We ran DFT (r2SCAN) on Ga2 Pd2 Sr1 (I4/mmm) and found that its E_form is -0.74 eV per atom.